Calculated properties

crystal, space group, expt., method, result
PdCu4Al2, No. 166, -, DFT-PBEsol, mass density 7.82 g cm⁻³; density of states at the Fermi level 0.31 per eV per atom
CrSI, No. 131, -, r2SCAN+rVV10, mass density 4.84 g cm⁻³; decomposition energy ΔEd (compound minus competing phases) 45 meV atom⁻¹; cohesion energy 3.59 eV/atom
RbMgPS4, No. 23, -, r2SCAN+rVV10, mass density 2.32 g cm⁻³; decomposition energy ΔEd (compound minus competing phases) 20 meV atom⁻¹; cohesion energy 3.69 eV/atom
Ba7Ho2Ti7O24, No. 146, -, DFT-r2SCAN, mass density 6.27 g cm⁻³; decomposition energy ΔEd (compound minus competing phases) 43 meV atom⁻¹
Ca2HgN, No. 164, -, r2SCAN+rVV10, mass density 5.73 g cm⁻³; decomposition energy ΔEd (compound minus competing phases) 24 meV atom⁻¹; cohesion energy 3.32 eV/atom; density of states at the Fermi level 0.39 per eV per atom
LiBa4N2F3, C2/m, -, DFT-r2SCAN, mass density 4.88 g cm⁻³; decomposition energy ΔEd (compound minus competing phases) 45 meV atom⁻¹; cohesion energy 4.36 eV/atom
Ca(N3)2, No. 15, Ca(N3)2 (Fddd): density = 2.2 g/cm³, DFT-r2SCAN, mass density 2.05 g cm⁻³; decomposition energy ΔEd (compound minus competing phases) 137 meV atom⁻¹; cohesion energy 4.55 eV/atom
CuSnCl3, No. 161, -, r2SCAN+rVV10, mass density 3.90 g cm⁻³; decomposition energy ΔEd (compound minus competing phases) 64 meV atom⁻¹; cohesion energy 3.23 eV/atom
ScTeCl, No. 12, -, r2SCAN+rVV10, mass density 4.04 g cm⁻³; decomposition energy ΔEd (compound minus competing phases) 54 meV atom⁻¹; cohesion energy 4.54 eV/atom
Y2Ag, No. 140, -, r2SCAN+rVV10, mass density 5.78 g cm⁻³; cohesion energy 4.11 eV/atom; density of states at the Fermi level 0.84 per eV per atom
ScSCl, No. 59, -, DFT-r2SCAN, mass density 2.57 g cm⁻³; decomposition energy ΔEd (compound minus competing phases) -4 meV atom⁻¹; cohesion energy 5.07 eV/atom
KRa3F6, No. 166, -, DFT-r2SCAN, mass density 5.38 g cm⁻³; decomposition energy ΔEd (compound minus competing phases) 45 meV atom⁻¹; cohesion energy 4.65 eV/atom; density of states at the Fermi level 0.09 per eV per atom
ScReB2, No. 62, -, DFT-PBE, mass density 9.09 g cm⁻³; decomposition energy ΔEd (compound minus competing phases) -13 meV atom⁻¹; cohesion energy 6.77 eV/atom; density of states at the Fermi level 0.14 per eV per atom
Th3GeC, No. 221, -, DFT-r2SCAN, mass density 10.37 g cm⁻³; cohesion energy 6.19 eV/atom; density of states at the Fermi level 0.806 per eV per atom
CsHg2, No. 74, -, DFT-r2SCAN, mass density 7.72 g cm⁻³; decomposition energy ΔEd (compound minus competing phases) -18 meV atom⁻¹; cohesion energy 0.83 eV/atom; density of states at the Fermi level 0.65 per eV per atom
RbGaSe2, No. 140, -, DFT-r2SCAN, mass density 4.56 g cm⁻³; cohesion energy 3.26 eV/atom